At the r2SCAN+rVV10 level, initially bare (100)-oriented MgO after a surface uptake of 2.8 × 10¹⁴ HCl/cm² (1.41 nm² slab cell) (remark: a rebuilt layer, which a real surface needn't reach) shows a ⟨q$_{Bader}$⟩ before modification, surface Mg sites taking up 1 added Cl of 1.74 e, a mean QTAIM (Bader) atomic charge of surface Mg in the modified surface, 1 added Cl attached of 1.75 e, an average initial length of the Mg–O back bonds left unbroken by the modification, for surface Mg atoms that bond to 1 added Cl of 2.095 Å and a mean bond distance from surface Mg carrying 1 added Cl to its back-bonded O neighbors, intact bonds, after modification of 2.143 Å.